DFT results

* α-cristobalite SiO2(101) with 4.9 Si-CH3 per nm², recoil ejection of O from the surface, kick along the outward normal to the O atom, which has 2 O-Si bonds to the surface and lies 2.45 Å below the highest atom, 1.63 nm² cell at 0 K, one trajectory after a recoil of 11.92 eV: r2SCAN molecular dynamics surface-normal KE of O (t = 78.77 fs) 0.38 eV, surface-normal KE of O (t = 102.56 fs) 0.36 eV, surface-normal KE of O (t = 127.67 fs) 0.34 eV, surface-normal KE of O (t = 151.67 fs) 0.31 eV
* initially bare TiN(100), then modified (added O: 5.6 per nm²), recoil ejection of O from the surface, kick along the outward normal to the O atom, which has 2 O-Ti bonds to the surface and is outermost, 0.71 nm² cell at 0 K, one trajectory after a recoil of 9.942 eV: r2SCAN molecular dynamics surface-normal KE of O (t = 5.08 fs) 8.00 eV, surface-normal KE of O (t = 11.17 fs) 4.69 eV, surface-normal KE of O (t = 17.88 fs) 2.87 eV, surface-normal KE of O (t = 27.99 fs) 1.81 eV, surface-normal KE of O (t = 40.73 fs) 1.16 eV, surface-normal KE of O (t = 53.53 fs) 0.88 eV
* rearranged form of bare monoclinic HfO2(001), recoil ejection of O from the surface, kick along the outward normal to the O atom, which has 2 O-Hf bonds to the surface and is outermost, 1.06 nm² cell at 0 K, one trajectory after a recoil of 10.43 eV: r2SCAN molecular dynamics surface-normal KE of O (t = 4.94 fs) 8.58 eV, surface-normal KE of O (t = 10.77 fs) 5.26 eV, surface-normal KE of O (t = 17.06 fs) 3.15 eV, surface-normal KE of O (t = 26.51 fs) 2.07 eV, surface-normal KE of O (t = 38.19 fs) 1.32 eV, surface-normal KE of O (t = 52.41 fs) 0.90 eV